Calculated properties

| Formula | Space group | System | Functional | ³¹P chemical shift [ppm] |
|---|---|---|---|---|
| Be2PH | Cmcm, No. 63 | element: P | an NMR calculation (GIPAW in r2SCAN-L, calibrated on measured shifts) | -531 |